Q: What does ωB97M-V//PBE0-D3(BJ) give for the gas-phase reaction [AlCl2(OAc)]2 → 2 AlCl2(OAc) (remark: not checked against measurements)?
A: The Δ_rG (700 K, 1 bar) is 17 kJ/mol.